DFT results

3R-MoS2 (space group R3m) was studied in optB88-vdW, where its calculated smallest direct gap equals 1.640 eV. the niobium titanium silicide NbTiSi4 (space group C2/m) was studied in LAK (remark: doubtful: it includes the strain energy of another functional's geometry), where its energy of formation equals -0.36 eV per atom.